Computed values

zinc-blende GaAs (F-43m), F on As's site, charge +1, spin 1/2, about Cs symmetry, nucleus: As with 4 Ga at 2.45 Å, 6.19 Å from the atom with the most spin, mean of 2 alike by PBEsol on HSE06 geometries (remark: this charge is never the stable one; the isotropic part lacks core polarization; in a test radical the isotropic part was over 25% off the all-electron value) → isotropic ⁷⁵As hyperfine coupling a 40.4 MHz, axial ⁷⁵As hyperfine coupling b (A∥ = a + 2b) 5.68 MHz